Calculated properties

r2SCAN run on Ta2Mn3Ir (P63/mmc) finished: maximum local magnetic moment = 2.65 μB, magnetization = 0.00 T, magnitude of the spin polarization at the Fermi level = 0.00 %, lowest energy among non-FM spin configurations, referenced to FM = -105 meV per magnetic atom
r2SCAN run on trigonal CaMgZnP2 (P3m1), (01-12) slab finished: specific surface energy = 0.82 J/m2